With PBEsol, we obtain for substitutional Si on the Al site at the RuAl(110)/Ti(0001) coincidence interface (one solute per 1.26 nm² of interface, lattice-matched at 10:18 surface cells with a 5.3° twist, mismatch strain of -2.2% and -4.2% taken up by Ti) (remark: not checked against measurements; an idealized interface, with no sites tried inside the Ti; a lower structure may exist; a lower, rearranged form isn't counted) an energy change on moving the solute from a substitutional site in bulk RuAl to the most stable segregation site of -0.01 eV.